formula	space group	method	remark	highest zone-center phonon [cm⁻¹]
NiZnSi	P4$_2$/mmc, no. 131	HSE06	without LO-TO splitting	327
Y$_4$Te$_3$	R$\bar{3}$m, no. 166	LDA	without LO-TO splitting	196